Simulation summary

When Sc2Al3 (space group Fdd2) is calculated with r2SCAN meta-GGA, the mass density is 2.95 g/cm³, the formation energy ΔEcp relative to the most competing phases is 58 meV atom⁻¹, the cohesive energy (E_coh) is 4.22 eV per atom and the total DOS at the Fermi energy is 0.72 per eV per atom. When ZnSiSb2 (space group #122) is calculated with r2SCAN+rVV10, the mass density is 5.16 g/cm³, the formation energy ΔEcp relative to the most competing phases is 40 meV atom⁻¹ and the cohesive energy (E_coh) is 3.02 eV per atom. When Ca2LaO2(AsO4) (space group Cmc21) (no spin) is calculated with r2SCAN meta-GGA, the mass density is 4.40 g/cm³ and the cohesive energy (E_coh) is 5.68 eV per atom. When Sc4HfN5 (space group #71) is calculated with r2SCAN meta-GGA, the mass density is 6.25 g/cm³, the formation energy ΔEcp relative to the most competing phases is 6 meV atom⁻¹, the cohesive energy (E_coh) is 6.83 eV per atom and the total DOS at the Fermi energy is 0.13 per eV per atom.